First-principles data

At the mBEEF level, a bromine substitutional on selenium (Br_Se) (site 1 of 2) in CdBeSe2 [No. 26] (1 in every 16 substituted) (remark: doubtful: it includes the strain energy of another functional's geometry) shows a substitution energy of 1.88 eV.